Crystal & Space group & Theory & Remark & Density of states within about 0.2 eV of the Fermi energy [states/eV per atom] \\
\hline
Ta$_{4}$CN & C2/m, no. 12 & GAM & - & 0.391 \\
FeSi & Pm-3m & rSCAN & doubtful & 0.233 \\
barium diazenide & C2/c, no. 15 & MS1 & - & 0.476 \\
GaCoLa$_{2}$Sb & No. 123 & DFT (r2SCAN) & - & 0.424 \\